Simulation summary

## Cu2MgSiSeS3 (No. 8), T = 300 K
r2SCAN results
κL along a in a single 100 nm grain: 2.4 W/mK
intragranular κ_lat along the b axis (grain size 100 nm): 2.9 W/mK
grain-interior phonon thermal conductivity parallel to c at 100 nm grain size: 2.3 W/mK

## Gd2SnI2 (No. 164), T = 600 K
r2SCAN+rVV10 results
Λ_median of heat-carrying phonons: 16 nm
median group velocity of heat-carrying phonons: 1.4 km/s
median lifetime of the phonons responsible for heat conduction: 11 ps

## Bi5CuS8 (C2)
r2SCAN results
specific heat at constant volume at 298 K: 0.242 kJ/(kg K)

## Bi2MgPdO6 (P21/c), at 300 K
r2SCAN results
Λ_median of heat-carrying phonons: 44 nm
median group velocity of heat-carrying phonons: 2.3 km/s
median lifetime of the phonons responsible for heat conduction: 17 ps

## α-zinc metaphosphate (No. 15)
r2SCAN results
rms atomic displacement of zinc per Cartesian direction at 298 K: 0.085 Å
rms atomic displacement of phosphorus per Cartesian direction at 298 K: 0.071 Å
rms atomic displacement of oxygen per Cartesian direction at 298 K: 0.094 Å

## MgCd4O5 (I4/m)
r2SCAN results
phonon cut-off frequency ν_max: 520 cm^-1
frequency of the highest longitudinal optical (LO) mode at the Γ point: 520 cm^-1
phonon band center: 251 cm^-1
ΘD from the first moment of the phonon DOS: 482 K
largest gap in the phonon spectrum: 19 cm^-1
ZPE: 46.7 meV atom⁻¹

## Na3B3O4(OH)4 (No. 9)
r2SCAN results
C44: 19.5 GPa
C55: 31.1 GPa
C66: 20.9 GPa
C15: 10.8 GPa
C25: -5.9 GPa
C35: -1.7 GPa

## Cd2Zn2Te3Se (No. 5)
HSE06 with spin–orbit coupling results
undoped thermopower S at 900 K with relaxation time inversely proportional to the DOS: -863 uV/K

## kotulskite (palladium monotelluride)
r2SCAN results
thermal pressure slope ∂Pth/∂T along a at 300 K: 4.6 MPa/K
∂Pb/∂T at constant strain at 300 K: 4.6 MPa/K
temperature derivative of thermal pressure in the c direction at 300 K: 4.6 MPa/K

## Ta2O5 (C2), holes
r2SCAN with spin–orbit coupling results
Seebeck coefficient α for a doping density of 1e+18/cm³ at 900 K: 773 uV/K
Seebeck coefficient α for a doping density of 1e+19/cm³ at 900 K: 575 uV/K
Seebeck coefficient α for a doping density of 1e+20/cm³ at 900 K: 379 uV/K
Seebeck coefficient α for a doping density of 1e+21/cm³ at 900 K: 202 uV/K

## Ca3ZnO4 (No. 123), free carriers (electrons)
HSE06 with spin–orbit coupling results
maximum power factor per unit relaxation time (PF/τ) at 300 K: 2.6 ×10¹⁰ W/(m K² s)
maximum power factor per unit relaxation time (PF/τ) at 600 K: 7.1 ×10¹⁰ W/(m K² s)
maximum power factor per unit relaxation time (PF/τ) at 900 K: 12 ×10¹⁰ W/(m K² s)

## AgBO2 (silver metaborate) (No. 15), free carriers (electrons)
HSE06 with spin–orbit coupling results
Seebeck coefficient α for a doping density of 1e+18/cm³ at 300 K: -474 uV/K
Seebeck coefficient α for a doping density of 1e+19/cm³ at 300 K: -279 uV/K
Seebeck coefficient α for a doping density of 1e+20/cm³ at 300 K: -110 uV/K
Seebeck coefficient α for a doping density of 1e+21/cm³ at 300 K: -28 uV/K

## alpha-calcium fluoride, free carriers (electrons)
HSE06 with spin–orbit coupling results
Seebeck coefficient α for a doping density of 1e+18/cm³ at 300 K: -418 uV/K
Seebeck coefficient α for a doping density of 1e+19/cm³ at 300 K: -226 uV/K
Seebeck coefficient α for a doping density of 1e+20/cm³ at 300 K: -75 uV/K

## La2Si2O7 (lanthanum disilicate) (No. 1), T = 300 K
r2SCAN results
Λ_median of heat-carrying phonons: 19 nm
median group velocity of heat-carrying phonons: 2.8 km/s
median lifetime of the phonons responsible for heat conduction: 5.4 ps

## SrCa2Te3 (No. 164), free carriers (electrons)
HSE06 with spin–orbit coupling results
Seebeck coefficient α for a doping density of 1e+18/cm³ at 900 K: -621 uV/K
Seebeck coefficient α for a doping density of 1e+19/cm³ at 900 K: -424 uV/K
Seebeck coefficient α for a doping density of 1e+20/cm³ at 900 K: -232 uV/K
Seebeck coefficient α for a doping density of 1e+21/cm³ at 900 K: -78 uV/K

## Sr2Ir(OH)8 (P21/c)
r2SCAN results
rms atomic displacement of strontium per Cartesian direction at 298 K: 0.094 Å
rms atomic displacement of iridium per Cartesian direction at 298 K: 0.075 Å
rms atomic displacement of oxygen per Cartesian direction at 298 K: 0.105 Å
rms atomic displacement of hydrogen per Cartesian direction at 298 K: 0.163 Å